When ScZr2NbC4 (#74) is calculated with r2SCAN+rVV10, the density of states within about 0.4 eV of the Fermi level is 0.167 states/eV per atom.

We ran r2SCAN meta-GGA on Li substituting for Ta in TaCo2 (Fd-3m) (1 in 8) and found that its density of states within about 0.4 eV of the Fermi level is 1.024 states/eV per atom, its spin polarisation near the Fermi level is -11.54 % and its largest spin moment on one atom is 1.370 μB.

When the (11-20) surface of Hg2Zn2SeTe3 (P3m1) (10.9 Å film) is calculated with r2SCAN meta-GGA, the surface energy is 0.17 J/m2.

When a neutral C interstitial defect (C(i)) in Rh4Zn2SnSi (#123) (32-atom cell) is calculated with rev-vdW-DF2, the density of states within about 0.4 eV of the Fermi level is 0.324 states/eV per atom.

When the (10-10) face of Ca3Bi2Sb (#193) (14.3 Å film) is calculated with HSE12 (remark: doubtful: it includes the strain energy of another functional's geometry), the surface energy is 0.62 J/m2.

We ran r2SCAN meta-GGA on Ti2TaNb3 (#2) and found that its volume is 17.7 Å³/atom.

When a neutral Cd vacancy (next to 2 Se and 2 Te) in Cd2HgSeTe2 (Cm) (36-atom cell, from the pure elements) is calculated with GGA-PBEsol, the formation energy is 2.32 eV.

We ran GGA-PBEsol on W2Au10ZnPd3 (#38) and found that its formation energy is 0.12 eV/atom.